compound, symmetry, case, method, remark, result
RhTaSi, Pnma, r2SCAN-optimized geometry with lattice parameters b < a < c, r2SCAN meta-GGA, -, "a-axis ρ₀λ figure of merit in the constant-mean-free-path approximation 61.6 ×10⁻¹⁶ Ω m²; resistivity–mean free path product for transport along b, constant-λ approximation 43.0 ×10⁻¹⁶ Ω m²; ρλ along the c axis at constant λ 57.4 ×10⁻¹⁶ Ω m²; constant-mean-free-path ρλ (harmonic mean over the three principal axes) 52.7 ×10⁻¹⁶ Ω m²"
TaB, Cmcm, "r²SCAN geometry, c < a < b setting", r2SCAN meta-GGA, -, "a-axis ρ₀λ figure of merit in the constant-mean-free-path approximation 19.2 ×10⁻¹⁶ Ω m²; resistivity–mean free path product for transport along b, constant-λ approximation 13.0 ×10⁻¹⁶ Ω m²; ρλ along the c axis at constant λ 12.9 ×10⁻¹⁶ Ω m²; constant-mean-free-path ρλ (harmonic mean over the three principal axes) 14.5 ×10⁻¹⁶ Ω m²"
L12 Ag3Mg, Pm-3m, -, LAK, not checked against measurements, "ρ₀ × λ, isotropic constant electron mean free path 8.62 ×10⁻¹⁶ Ω m²"
Cu9S5, R-3m, crystal structure from r2SCAN, DFT (PBEsol), -, a-axis ρ₀λ figure of merit in the constant-mean-free-path approximation 24.2 ×10⁻¹⁶ Ω m²; ρλ along the c axis at constant λ 60.9 ×10⁻¹⁶ Ω m²; constant-mean-free-path ρλ (harmonic mean over the three principal axes) 30.3 ×10⁻¹⁶ Ω m²